- Cr₃Si/InGaP₂ (001) interface: r2SCAN with HSE06 band edges (remark: this method failed a lab check: a barrier's change between two contacts on one III–V crystal; this method failed a lab check: a barrier's change between two nitrides or other such compounds on Si or Ge) n-SBH 0.94 eV, p-SBH 0.79 eV
- ML PtTe₂ in contact with Cu (111): r2SCAN+rVV10 with HSE06 band edges (remark: this method failed a lab check: a barrier's change between two contacts, against spectra) n-SBH 0.82 eV, p-SBH -0.169 eV